According to HSE06 at r²SCAN's lattice, Pd on Si's site next to interstitial H in diamond cubic Si (space group Fd-3m) (charge -1, C1 but nearly Cs symmetry) (remark: the structure may be metastable in r2SCAN; the ground state's spin is unsure) has a bond length H-Pd (at the defect, 64-site cell, one k-point) of 1.607 Å.